Calculated properties

Crystal & Symmetry & System & Method & Remark & Residual resistivity of one spin channel alone (spin parallel to the starting moments) [μΩ cm] & Residual resistivity of one spin channel alone (spin antiparallel to the starting moments) [μΩ cm] \\
\hline
Ni3Al & Pm-3m & randomly placed Al vacancies, 5.8 per 100 lattice sites, or 23% of the Al sites, begun with parallel moments, atoms at rest, averaged over directions & r²SCAN + Kubo-Greenwood on PBEsol geometries & spin-orbit coupling, which is left out, would probably raise it; any ferromagnetism of this host is weak, and may not be real; this functional tends to overestimate metals' moments & 52 & 68 \\